| crystal | space group | case | theory | remark | substitution energy [eV] |
|---|---|---|---|---|---|
| AlB2-type ScB2 | P6/mmm | K(Sc), 1 in 8 | r2SCAN meta-GGA | - | 7.20 |
| Pt2BaP | I41/amd | C(P), 1 in 8 | r2SCAN meta-GGA | - | 2.95 |
| AlGa2N2P | P63mc | Sb(P), 1 in 6 | GGA-PBEsol | - | 2.47 |
| AlGaIn2As4 | P3m1 | Zn(Al), 1 in 4 | DFT-LDA | doubtful: it includes the strain energy of another functional's geometry | 0.94 |
| SnLa2I2 | R-3m | Sr(La), 1 in 14 | r2SCAN+rVV10 | - | 0.59 |
| Ir3Fe | Pm-3m | Bi(Fe), 1 in 8 | HSE06 hybrid DFT | doubtful: it includes the strain energy of another functional's geometry | 1.32 |
| Pd5PtAs | P4/mmm | Ga(As), 1 in 4 | HSE06 hybrid DFT | - | -0.21 |
| RhMnCuSe4 | Imma | As(Se) (next to 1 Cu, 2 Mn and 1 Rh), 1 in 16 | HSE06 hybrid DFT | not the ground state; doubtful: it includes the strain energy of another functional's geometry | 1.00 |
| Ni6GeTe2 | I4mm | S(Te) (8-fold site), 1 in 8 | GGA-PBEsol | - | -0.34 |
| YSb4Te7 | P-3m1 | Pb(Sb) (3-fold site), 1 in 12 | r2SCAN+rVV10 | doubtful: it includes the strain energy of another functional's geometry | -1.59 |
| BiAgSrSe3 | P21/m | Sb(Bi), 1 in 4 | PET-OMat-S (machine-learned potential) | - | 0.39 |
| ZrS2 | P63mc | Hf(Zr), 1 in 8 | PET-OMat-S+D3(BJ) (machine-learned potential) | - | -0.10 |